According to PBEsol, CdMgZn2Te4 [I-4] has a bulk modulus K of 44 GPa.